Simulation summary

| Compound | Symmetry | System | Functional | Result |
|---|---|---|---|---|
| wurtzite GaSb | P63mc | (10-10) surface, 3.8 Å film | GGA-PBE | average nearest-neighbor distance ⟨dNN⟩ 2.662 Å; film thickness (nucleus to nucleus) 2.075 Å; minimum atomic pair distance r_min 2.662 Å |
| (11-20) rhombohedral MgZnTe2 surface | R3m | t_film = 4.4 Å | r²SCAN | average nearest-neighbor distance ⟨dNN⟩ 2.609 Å; film thickness (nucleus to nucleus) 2.827 Å; minimum atomic pair distance r_min 2.566 Å |
| (100) tetragonal RhAuPb4 surface | I422 | t_film = 7.0 Å | GGA-PBEsol | average nearest-neighbor distance ⟨dNN⟩ 2.759 Å; film thickness (nucleus to nucleus) 5.484 Å; minimum atomic pair distance r_min 2.692 Å |
| Sr2ZrTiO6 | I4/m | (100) surface, 8.4 Å film | GGA-PBEsol | average nearest-neighbor distance ⟨dNN⟩ 2.040 Å; film thickness (nucleus to nucleus) 7.624 Å; minimum atomic pair distance r_min 1.760 Å |
| (11-20) trigonal Ga2AlAsSb2 surface | P3m1 | t_film = 4.3 Å | GGA-PBE | average nearest-neighbor distance ⟨dNN⟩ 2.544 Å; film thickness (nucleus to nucleus) 2.898 Å; minimum atomic pair distance r_min 2.446 Å |
| (100) orthorhombic PbCl2 surface | - | t_film = 7.5 Å | GGA-PBEsol | average nearest-neighbor distance ⟨dNN⟩ 2.735 Å; film thickness (nucleus to nucleus) 6.805 Å; minimum atomic pair distance r_min 2.630 Å |
| (110) Heusler MnNi2Sb surface | - | t_film = 4.2 Å | GGA-PBEsol | average nearest-neighbor distance ⟨dNN⟩ 2.487 Å; film thickness (nucleus to nucleus) 2.560 Å; minimum atomic pair distance r_min 2.459 Å |
| (001) orthorhombic PdGe surface | - | t_film = 12.7 Å | GGA-PBE | average nearest-neighbor distance ⟨dNN⟩ 2.521 Å; film thickness (nucleus to nucleus) 11.57 Å; minimum atomic pair distance r_min 2.497 Å |
| (001) orthorhombic PtSi surface | - | t_film = 11.9 Å | GGA-PBEsol | average nearest-neighbor distance ⟨dNN⟩ 2.410 Å; film thickness (nucleus to nucleus) 10.88 Å; minimum atomic pair distance r_min 2.371 Å |
| (0001) trigonal NbMo2 surface | P-3m1 | t_film = 8.4 Å | GGA-PBE | average nearest-neighbor distance ⟨dNN⟩ 2.612 Å; film thickness (nucleus to nucleus) 6.875 Å; minimum atomic pair distance r_min 2.466 Å |
| (100) tetragonal Cd3F2Br4 surface | I4/mmm | t_film = 4.0 Å | GGA-PBEsol | average nearest-neighbor distance ⟨dNN⟩ 2.374 Å; film thickness (nucleus to nucleus) 3.632 Å; minimum atomic pair distance r_min 1.920 Å |
| (001) rock salt ScN surface | - | t_film = 4.5 Å | GGA-PBEsol | average nearest-neighbor distance ⟨dNN⟩ 2.114 Å; film thickness (nucleus to nucleus) 2.116 Å; minimum atomic pair distance r_min 2.114 Å |
| (100) orthorhombic LaTiSi2 surface | Pmn21 | t_film = 7.5 Å | GGA-PBEsol | average nearest-neighbor distance ⟨dNN⟩ 2.581 Å; film thickness (nucleus to nucleus) 5.977 Å; minimum atomic pair distance r_min 2.385 Å |
| (001) orthorhombic TiNiGe surface | Pnma | t_film = 7.1 Å | GGA-PBEsol | average nearest-neighbor distance ⟨dNN⟩ 2.426 Å; film thickness (nucleus to nucleus) 5.704 Å; minimum atomic pair distance r_min 2.316 Å |
| (0001) β-Sn3N4 surface | - | t_film = 5.2 Å | GGA-PBEsol | average nearest-neighbor distance ⟨dNN⟩ 2.010 Å; film thickness (nucleus to nucleus) 4.795 Å; minimum atomic pair distance r_min 1.939 Å |
| NiCoB2 | P21/m | (001) surface, 5.3 Å film | r²SCAN | average nearest-neighbor distance ⟨dNN⟩ 1.887 Å; film thickness (nucleus to nucleus) 4.131 Å; minimum atomic pair distance r_min 1.784 Å |
| (111) face-centered cubic Cu surface | - | t_film = 4.2 Å | GGA-PBE | average nearest-neighbor distance ⟨dNN⟩ 2.571 Å; film thickness (nucleus to nucleus) 2.098 Å; minimum atomic pair distance r_min 2.571 Å |
| (11-20) trigonal Nb2CoCuSn2 surface | P3m1 | t_film = 6.5 Å | GGA-PBEsol | average nearest-neighbor distance ⟨dNN⟩ 2.556 Å; film thickness (nucleus to nucleus) 4.823 Å; minimum atomic pair distance r_min 2.375 Å |
| (100) monoclinic HfZrTi4N6 surface | C2/m | t_film = 13.8 Å | GGA-PBEsol | average nearest-neighbor distance ⟨dNN⟩ 2.093 Å; film thickness (nucleus to nucleus) 12.19 Å; minimum atomic pair distance r_min 2.002 Å |
| hexagonal NbS2 | P63/mmc | freestanding sheet, number of layers: 2 | PBE+D3(BJ) | average nearest-neighbor distance ⟨dNN⟩ 2.465 Å; distance between the outermost atomic planes 8.938 Å; average layer-to-layer distance 5.799 Å |
| Pt2Mo-type MoNi2 | Immm | (110) surface, 4.2 Å film | GGA-PBEsol | average nearest-neighbor distance ⟨dNN⟩ 2.445 Å; film thickness (nucleus to nucleus) 2.002 Å; minimum atomic pair distance r_min 2.419 Å |
| HfTiO4 | P-421m | (100) surface, 7.1 Å film | GGA-PBEsol | average nearest-neighbor distance ⟨dNN⟩ 1.904 Å; film thickness (nucleus to nucleus) 6.698 Å; minimum atomic pair distance r_min 1.807 Å |
| (10-10) hexagonal AlVC2 surface | P63mc | t_film = 5.7 Å | GGA-PBEsol | average nearest-neighbor distance ⟨dNN⟩ 1.949 Å; film thickness (nucleus to nucleus) 4.732 Å; minimum atomic pair distance r_min 1.891 Å |
| Mg2Fe2Cl2I5Br | - | freestanding sheet | r²SCAN | average nearest-neighbor distance ⟨dNN⟩ 2.674 Å; distance between the outermost atomic planes 3.427 Å; length of lattice vector a 7.846 Å; b-axis length 13.77 Å; average distance between Br and its 3 nearest neighbours 2.682 Å; average distance between I and its 3 nearest neighbours 2.857 Å |
| (11-20) trigonal HgZn2SeTe2 surface | P3m1 | t_film = 6.4 Å | GGA-PBEsol | average nearest-neighbor distance ⟨dNN⟩ 2.547 Å; film thickness (nucleus to nucleus) 5.118 Å; minimum atomic pair distance r_min 2.410 Å |
| (010) orthorhombic PtPdGe2 surface | Pmc21 | t_film = 6.2 Å | GGA-PBEsol | average nearest-neighbor distance ⟨dNN⟩ 2.447 Å; film thickness (nucleus to nucleus) 4.721 Å; minimum atomic pair distance r_min 2.408 Å |
| (100) orthorhombic TiMo surface | Cmmm | t_film = 4.7 Å | GGA-PBEsol | average nearest-neighbor distance ⟨dNN⟩ 2.550 Å; film thickness (nucleus to nucleus) 2.976 Å; minimum atomic pair distance r_min 2.506 Å |
| (111) L12 AuAg3 surface | - | t_film = 4.7 Å | GGA-PBEsol | average nearest-neighbor distance ⟨dNN⟩ 2.865 Å; film thickness (nucleus to nucleus) 2.398 Å; minimum atomic pair distance r_min 2.864 Å |
| (010) monoclinic HfO2 surface | - | t_film = 5.2 Å | GGA-PBE | average nearest-neighbor distance ⟨dNN⟩ 1.977 Å; film thickness (nucleus to nucleus) 4.138 Å; minimum atomic pair distance r_min 1.930 Å |
| NiSi | - | thin (001)-oriented layer, ~8 Å thick, outermost Si replaced by Ge | GGA-PBE | average nearest-neighbor distance ⟨dNN⟩ 2.297 Å; distance between the outermost atomic planes 7.643 Å; distance from a substituted site to the nearest host atom in the film 2.389 Å |
| (11-20) rhombohedral Al2AsSb surface | R3m | t_film = 18.7 Å | DFT-LDA | average nearest-neighbor distance ⟨dNN⟩ 2.485 Å; film thickness (nucleus to nucleus) 17.54 Å; minimum atomic pair distance r_min 2.409 Å |
| (11-20) rhombohedral Cd2Zn3S3Se2 surface | R3m | t_film = 7.9 Å | DFT-LDA | average nearest-neighbor distance ⟨dNN⟩ 2.348 Å; film thickness (nucleus to nucleus) 6.580 Å; minimum atomic pair distance r_min 2.221 Å |